Calculated properties

According to DD-r2SCANH with spin-orbit coupling, CaI2·2H2O (space group C2/m, No. 12) has an excess of the least direct gap over the band gap by DD-r2SCANH of 0.00 eV.
According to DD-r2SCANH, pyrochlore-type Sc2Si2O7 has an excess of the least direct gap over the band gap by DD-r2SCANH of 0.08 eV.